DFT results

Crystal	Space group	Method	Remark	Result
Zn3TlFeO6	R3m	EV93	-	density of states within about 0.4 eV of the Fermi energy 0.324 states/eV per atom; near-EF spin polarization -48.01 %; largest on-site spin moment 2.735 μ_B
Nb4WSe10	R3m	SG4	-	density of states within about 0.4 eV of the Fermi energy 0.596 states/eV per atom
AgAuIn4	P-6m2	DFT (r2SCAN)	doubtful	density of states within about 0.4 eV of the Fermi energy 0.303 states/eV per atom
full-Heusler VRu2Ga	-	DFT-PBEsol	-	density of states within about 0.4 eV of the Fermi energy 0.339 states/eV per atom